{"formula": "orthorhombic MgO₃Zn₂", "sg": "No. 44", "case": "gap: name QSGW with the vertex gap 4.802 direct_gap 4.802, wavelength: 222", "xc": "DFT-r2SCAN", "absorption coefficient at 222 nm [per μm]": 14.38, "computed Kane energy of the transition across the least direct gap [eV]": 1.70}